DFT results

Compound	Space group	Method	Energy relative to the composition-weighted average of AlSb and AlP in their F-43m forms [meV/atom]
Al4Sb3P	P-43m	DFT-PBE	53.85